{"compound": "ZrAgAl", "space_group": "Cmcm", "method": "DFT (PBEsol)", "K0 [GPa]": 116}
{"compound": "Ti2GeO6", "space_group": "C2/c", "system": "point defect Fe_Ge, substitution level 1/4", "method": "hybrid DFT (HSE06)", "remark": "doubtful: it includes the strain energy of another functional's geometry", "substitutional energy [eV]": 2.6}